amorphous In-Ga-Zn oxide (In:Ga:Zn = 2:3:1), O atom (bonded to 1 In and 3 Ga; 3.94 Å from the defect) at interstitial H (charge -1; as H on metal; nearest metals Zn at 1.7 Å, Ga at 2.0 Å, In at 2.2 Å, In at 2.3 Å and Zn at 2.9 Å) by r²SCAN (remark: such values missed their lab check; a learned potential made the glass; usually not the lowest form at this charge) → C_Q(¹⁷O) 2.62 MHz, asymmetry parameter η of the electric field gradient tensor 0.74
amorphous In-Ga-Zn-O (In:Ga:Zn = 3:1:2), O atom (bonded to 2 In and 1 Zn; to 3 In and 1 Zn without the defect; 2.69 Å from the defect) at an O vacancy holding two H (charge +2; as one H on metal and a hydroxyl; the missing O was bonded to 4 In; nearest metals In at 2.1 Å, In at 2.3 Å, In at 2.3 Å, In at 2.6 Å and Ga at 3.5 Å) by HSE06 on r2SCAN geometries (remark: such values missed their lab check; a learned potential made the glass) → C_Q(¹⁷O) 1.57 MHz